Task: estimate the r2SCAN result for the (10-1) facet of Hf<sub>2</sub>TiPd<sub>4</sub>As<sub>4</sub> [Pm] (As termination above Pd and, on the other side, Pd termination above Pd, As, Pd and Ti).
Answer: mean surface energy γ 1.21 J/m^2 and directionally averaged mean tensile surface stress f 0.7 N/m

Task: estimate the r2SCAN result for the (101) facet of Gd<sub>5</sub>In<sub>3</sub>O [I4/mcm] (a half layer of In termination above Gd and, on the other side, a half layer of In termination above 3 Gd).
Answer: mean surface energy γ 1.10 J/m^2 and directionally averaged mean tensile surface stress f 0.3 N/m

Task: estimate the r2SCAN result for the (001) facet of Sc<sub>2</sub>HfAlC [P4/mmm] (HfAl termination above Sc<sub>2</sub>C and, on the other side, Sc<sub>2</sub>C termination above HfAl).
Answer: mean surface energy γ 1.78 J/m^2 and directionally averaged mean tensile surface stress f 1.9 N/m

Task: estimate the r2SCAN result for the (111) facet of T-Mg<sub>3</sub>Mn<sub>2</sub>Al<sub>18</sub> (Mg termination above 3 Al and, on the other side, 3 Al termination above 3 Al and 6 Al).
Answer: mean surface energy γ 0.94 J/m^2 and directionally averaged mean tensile surface stress f 2.2 N/m

Q: What does r²SCAN+rVV10 give for the (211) facet of La<sub>3</sub>Pt<sub>3</sub>Bi<sub>4</sub> [I-43d] (Pt termination above Bi and, on the other side, 2 Bi termination above Pt)?
A: The mean surface energy γ is 1.03 J/m^2 and the directionally averaged mean tensile surface stress f is 0.5 N/m.

Q: What does r2SCAN give for the (0001) facet of ScIr<sub>3</sub>Si<sub>7</sub> [R-3c] (Sc termination above 3 Si and, on the other side, 3 Si termination above Ir<sub>3</sub>Si)?
A: The mean surface energy γ is 1.82 J/m^2 and the directionally averaged mean tensile surface stress f is 0.9 N/m.

Q: What does r²SCAN+U give for the (111) facet of BaMgCoF<sub>6</sub> [C2/c] (F termination above F and Co and, on the other side, F termination above F and Mg)?
A: The mean surface energy γ is 0.67 J/m^2, the energy of the lowest unoccupied surface state below the CBM is 0.66 eV and the directionally averaged mean tensile surface stress f is 0.4 N/m.

Task: estimate the r²SCAN+rVV10 result for the (110) facet of Cd<sub>4</sub>Te<sub>2</sub>SeS [I-42m] (Cd<sub>2</sub>Te<sub>2</sub> termination above Cd<sub>2</sub>SeS and, on the other side, Cd<sub>2</sub>SeS termination above Cd<sub>2</sub>Te<sub>2</sub>).
Answer: mean surface energy γ 0.41 J/m^2 and directionally averaged mean tensile surface stress f 0.3 N/m

Task: estimate the r2SCAN result for the (101) facet of Ruddlesden-Popper Ba<sub>2</sub>RuO<sub>4</sub> (O termination above Ba and, on the other side, Ba termination above O).
Answer: mean surface energy γ 1.12 J/m^2 and directionally averaged mean tensile surface stress f 1.8 N/m

Task: estimate the r2SCAN result for the (110) facet of Ca<sub>6</sub>In<sub>2</sub>O [Fm-3m] (a half layer of Ca termination above 2 Ca and, on the other side, a half layer of Ca termination above Ca<sub>2</sub>In<sub>2</sub>O).
Answer: mean surface energy γ 0.72 J/m^2 and directionally averaged mean tensile surface stress f 0.5 N/m

Task: estimate the r2SCAN result for the (001) facet of LaRh<sub>2</sub>SnGe [P4/nmm] (a half layer of La termination above Ge and, on the other side, a half layer of La termination above Rh).
Answer: mean surface energy γ 1.48 J/m^2 and directionally averaged mean tensile surface stress f 1.1 N/m

Task: estimate the r2SCAN result for the (110) surface of SrLa3Cr4O12 [Cm] (ending in 2 O over O and La2Cr2 and, on the other side, ending in 2 O over O, SrLaCr2, O, 2 O, 2 O and O).
Answer: mean surface energy γ 1.46 J/m^2 and directionally averaged mean tensile surface stress f 0.9 N/m

Task: estimate the r2SCAN result for the (001) facet of MnIr<sub>5</sub>Al<sub>4</sub> [P4/mmm] (Ir termination above Al and, on the other side, Mn termination above Ir).
Answer: mean surface energy γ 2.50 J/m^2 and directionally averaged mean tensile surface stress f 2.5 N/m

Task: estimate the r2SCAN result for the (101) facet of UIrSi<sub>3</sub> [I4mm] (a half layer of U termination above Si).
Answer: mean surface energy γ 1.60 J/m^2 and directionally averaged mean tensile surface stress f 1.6 N/m

Task: estimate the r2SCAN result for the (0001) facet of ZrAgAl [P-6m2] (Zr termination above AgAl and, on the other side, AgAl termination above Zr).
Answer: mean surface energy γ 1.73 J/m^2 and directionally averaged mean tensile surface stress f 0.3 N/m

Task: estimate the r2SCAN result for the (101) surface of ZrVSi [P4/nmm] (ending in Zr over Zr and, on the other side, ending in V over 2 Si).
Answer: mean surface energy γ 2.68 J/m^2 and directionally averaged mean tensile surface stress f 1.0 N/m